PBEsol on HSE06 geometries predicts that a missing zinc atom in wurtzite zinc oxide (P6_3mc) (charge +1, spin 3/2, about C3v symmetry, nucleus: Zn with 4 O at 1.94 to 2.00 Å, 2.0 Å from the atom with the most spin, mean of 6 alike) (remark: the isotropic part lacks core polarization) has a ⁶⁷Zn isotropic hyperfine interaction A_iso of -5.46 MHz and a ⁶⁷Zn anisotropic hyperfine constant b (A∥ = a + 2b) of -0.55 MHz.
hybrid DFT (HSE06) predicts that a nitrogen–vacancy defect pair (N_O–v_In) in IGZO (P2/m) (Ga and Zn ordered in rows, charge 0, spin 1, on the In site with 6 O at a mean 2.19 Å and the O site with 1 Ga and 3 In at a mean 2.15 Å, about C1 symmetry, nucleus: Zn with 4 O at 1.94 to 2.19 Å and 1 N at 2.13 Å, 2.13 Å from the atom with the most spin) (remark: the isotropic part lacks core polarization) has a ⁶⁷Zn isotropic hyperfine interaction A_iso of 23.8 MHz and a ⁶⁷Zn anisotropic hyperfine constant b (A∥ = a + 2b) of 2.98 MHz.